DFT results

compound	system	theory	remark	²H quadrupole coupling C_Q (eQV_zz/h) [MHz]	EFG asymmetry parameter η
a-InGaZnO₄	H atom (neighbours Ga at 1.60 Å (which has 3 O), Zn at 1.77 Å (3 O); nearest O at 2.64 and 2.73 Å) at interstitial H (charge -1; as H on metal; nearest metals Ga at 1.6 Å, Zn at 1.8 Å, Zn at 2.9 Å, Zn at 3.2 Å and Zn at 3.3 Å)	DFT (r2SCAN)	such values missed their lab check, which had only other elements; a learned potential made the glass; the structure isn't a minimum in HSE06; usually not the lowest form at this charge	0.077	0.28